When the (100) surface of Ga2PAs (Pmn21) (5.9 Å film) is calculated with revPBE+D3, the electron affinity is 4.70 eV. When the (001) surface of rutile GeO2 (P42/mnm) (7.2 Å film) is calculated with PBEsol, the electron affinity is 6.46 eV. When ordered BaSn2.5Ge0.5 (Amm2, no. 38) is calculated with PET-OMAD-S (machine-learned potential), the bulk modulus is 32 GPa. We ran r2SCAN on In2GaAlN4 (P3m1) and found that its calculated max. energy gap near EF is 0.754 eV and its calculated electronic gap between occupied and empty levels is 0.754 eV. When NbNiSi (P42/mmc, no. 131) is calculated with PBE, the formation energy is -0.11 eV atom⁻¹. When ZnSiSb2 (R3m, no. 160) is calculated with PET-OMat-S (machine-learned potential), the mean atomic volume is 28.7 Å^3/atom. We ran PBE on V_{Zn}⁰ (site 1 of 2) in MgZn2O3 (Cmc21, no. 36) (24 atoms/cell) and found that its mean outward NN displacement Δr around the defect is 0.200 angstrom and its maximum host-atom displacement Δr_max is 0.214 angstrom. When V_{Si}⁰ (site 1 of 2) in ordered Ge0.25Si0.75O2 (Cmmm, no. 65) (24 atoms/cell) is calculated with MS2, the total spin magnetic moment of the cell is 3.94 μ_B and the largest local magnetic moment (spin contribution) is 0.544 μ_B. We ran PBE+D3(BJ) on S_{In}⁰ in InGa3Se2S2 (P3m1, no. 156) (32 atoms/cell) and found that its mean outward NN displacement Δr around the defect is 0.145 angstrom and its maximum host-atom displacement Δr_max is 0.986 angstrom. When the TiPdZn2 (110) surface (P4/mmm, no. 123) (8.5 Å thick film) is calculated with PBE, the density of states N(E) averaged over approximately EF ± 0.2 eV is 0.883 states/eV per atom. When the (100) surface of Al5P3As2 (Imm2) (7.9 Å film) is calculated with HSEsol, the calculated lowest direct band-gap energy E_dir is 1.986 eV. We ran PBE on a sheet of FePTe3 and found that its electron affinity is 4.65 eV. When the GaAlS3 (001) surface (C2/m, no. 12) (13.8 Å thick film) is calculated with HSE06@PBE, the electron affinity is 4.83 eV. We ran PBE on Au2O3 (Fdd2, no. 43) and found that its calculated bandgap is 0.93 eV. When a (110) film of Pd (approximately 8 Å thick) is calculated with optB88-vdW, the calculated bandgap is 0.00 eV. We ran LDA on the ordered GaP0.5Sb0.5 (110) surface (Pmn21, no. 31) (10.7 Å thick film) and found that its electron affinity is 4.10 eV. When CdHg2Zn2Te5 (Imm2, no. 44) is calculated with r2SCAN, the formation energy is -0.40 eV atom⁻¹. We ran PBE on the wurtzite AlN (10-10) surface (P63mc, no. 186) (13.5 Å thick film) and found that its VBM depth below vacuum is 5.63 eV. As measured, AlN (P63mc) has an ionisation energy of 9.5 eV (air-exposed epitaxial film, unchanged after sputter and anneal, synchrotron ARUPS). We ran RPBE on zinc-blende CdS (F-43m, no. 216) and found that its isotropic shear modulus μ (Hill approximation) is 17.85 GPa, its Young's modulus E in the Hill approximation is 47.68 GPa, its elastic stiffness coefficient c11 is 62.23 GPa, its elastic stiffness coefficient c12 is 41.29 GPa, its elastic stiffness coefficient c44 is 25.52 GPa and its Hill-averaged Poisson ratio is 0.335. In experiments on CdS (P63mc), the Young's modulus is 45 GPa. In experiments on CdS (hexagonal, P63mc), the shear modulus is 15 GPa (polycrystal, 293 K) and the Poisson's ratio is 0.38 (polycrystal, 293 K). When a (110) film of AgCuNiSn (about 9 Å thick, with Sb for the outermost Sn) is calculated with PBE, the WF is 4.29 eV. We ran PBEsol on Zr substituting for Ti (site 2 of 2) in Ti2IrPtSi4 (Pm) (1 in 8) and found that its cell length a is 4.671 angstrom, its unit cell dimension b is 3.819 angstrom, its c lattice constant is 6.438 angstrom, its average bond length at the dopant site (7 nearest neighbors) is 2.647 angstrom and its change in average atomic volume is 1.224 %. We ran PET-OMat-S (machine-learned potential) on LiCa2Ag3 (P-3m1, no. 164) and found that its ω_max(Γ) of the simulation cell is 215.8 cm⁻¹. When the tetragonal ZrO2 (100) surface (3.6 Å thick film) is calculated with LAK, the electron affinity is 2.33 eV. Experiment gives ZrO2 (phase not stated) an electron affinity of 2.5 eV. When GeSb2Se4 (R3m, no. 160) is calculated with LDA (remark: doubtful: it includes the strain energy of another functional's geometry), the formation energy is -0.26 eV atom⁻¹.